Crystal	Symmetry	Method	Remark	ΔH_f [eV per atom]
CdGa₄Sb₄Se	R3m	PBEsol	-	-0.20
CuSnS₃	P2₁/m	MS0	doubtful: it includes the strain energy of another functional's geometry	-0.19
CaGa₂Bi₂	P6₃/mmc	HSE06	-	-0.36
Sn₂GeSe₆	P3̄m1	rev-vdW-DF2	-	-0.25
MnPt3	P4/mmm	PET-OMat-S (machine-learned potential)	not the ground state	-0.25
RbKLiAs	P2₁/m	r²SCAN	-	-0.58
Mg₂AuZn₃	R3̄m	PET-OMat-S (machine-learned potential)	-	-0.28
Sr₂IrBiO₆	P1̄	LDA	not the ground state; doubtful: it includes the strain energy of another functional's geometry	-2.10
W₄MoGe₃	I4/mcm	r²SCAN	-	0.16
Ca₄SnGeS₆	C2/m	SevenNet-l3i5 (machine-learned potential)	-	-1.49
GeGaPSe	P3m1	SCAN	doubtful: it includes the strain energy of another functional's geometry	-0.30
Si₂Se₃	P3̄1m	r2SCAN+rVV10	-	-0.26
Co₂NiPd	P2₁/m	r²SCAN	doubtful: it includes the strain energy of another functional's geometry	0.06
B2 TiPt	Pm3̄m	HSE06	-	-0.86
Au₂Cu₃	C2/m	r²SCAN	-	-0.04
HfZr₅C₆	C2/m	r²SCAN	-	-1.09
TiAg₂Al	Fm3̄m	SevenNet-0 (machine-learned potential)	-	-0.10
Au3Cu4In2	C2/m	HSE06	-	-0.12
CoRh₄	I4/m	PBEsol	-	0.04
BAl3Sb2As2	Cmm2	SCAN	doubtful: it includes the strain energy of another functional's geometry	-0.11
Ca₂LuAu₇P₃	I4̄m2	MACE-MPA-0 (machine-learned potential)	-	-0.55
LuAgOSe	P4/nmm	SevenNet-l3i5 (machine-learned potential)	-	-1.94
MnIn	P4/mmm	PBEsol	-	0.24
MoCoPt₂	P4/mmm	LDA	doubtful: it includes the strain energy of another functional's geometry	-0.11
TiNbRh₂Cu	Ama2	r²SCAN	-	-0.35
TaNb2WSe8	P-6m2	LAK	doubtful: it includes the strain energy of another functional's geometry	-0.77
RbBiS2	R-3m	RPA@r2SCAN	doubtful: it includes the strain energy of another functional's geometry	-0.97
Fe₁₂NiPd₃	Pm3̄m	PET-OMat-S (machine-learned potential)	-	0.08
BaRu2Ga5	Immm	r²SCAN	-	-0.38
Pd₅SnTe₂	I4/mmm	rev-vdW-DF2	-	-0.42
WCuAl	Imma	WC	doubtful: it includes the strain energy of another functional's geometry	-0.09
Ga₇AlP₄Bi₄	R3m	SevenNet-l3i5 (machine-learned potential)	-	-0.10